monoclinic ZrSrAs₂O₈ (space group C2/m) / HSE06+BSE / Eb (lowest direct exciton): 1.043 eV / optical gap (lowest bright exciton): 4.471 eV / refractive index n at 589 nm with electron-hole interaction: 1.835
monoclinic Ta₂PdTe₆ (space group C2/m), two-dimensional crystal, 2L / r²SCAN+rVV10 / electron work function: 4.85 eV
Heusler AlRh₂Mn / PBEsol / theoretical energy band gap: 0.00 eV
rhombohedral InAg₂NaCl₆ (space group R3) / MACE-MPA-0 (machine-learned potential) / bulk modulus B0: 26 GPa